Crystal, Symmetry, System, Functional, Frequency below which heat is carried in 100 nm grains (50%) [cm-1], Frequency below which heat is carried in 100 nm grains (90%) [cm-1]
Mg2ZnF6, "Pnnm, #58", T = 600 K, DFT (r2SCAN), 80, 255
NdAl3(BO3)4, "R32, #155", T = 600 K, DFT (r2SCAN), 133, 350
Dy3NiGaS7, P63, at 600 K, DFT (r2SCAN), 39, 103
ZnPtTeO6, "P42nm, #102", T = 300 K, DFT (r2SCAN), 101, 213
MoO2, Fm-3m, at 600 K, r²SCAN+U, 190, 499
CuMg(SeO4)2, P21/c, at 300 K, DFT (r2SCAN), 66, 211
Sc2SiO5, "I41/amd, #141", T = 600 K, DFT (r2SCAN), 140, 368
InS, "R-3m, #166", T = 300 K, r²SCAN+rVV10, 63, 104
GeTe2, I-42d, at 600 K, r²SCAN+rVV10, 31, 83
Sr2MnHfS5, "Cmc21, #36", T = 300 K, DFT (r2SCAN), 51, 145
MgAl2Te4, "I-4, #82", T = 600 K, r²SCAN+rVV10, 40, 83
NdScO3, "Pnma, #62", T = 300 K, DFT (r2SCAN), 70, 292
RuBi4I2, "I4/m, #87", T = 600 K, r²SCAN+rVV10, 22, 189
Ba3Al2N4, C2/c, at 300 K, DFT (r2SCAN), 84, 410
Sc2Se2S, Immm, at 600 K, DFT (r2SCAN), 84, 191
Sr2BN2Cl, "Pnma, #62", T = 300 K, DFT (r2SCAN), 61, 141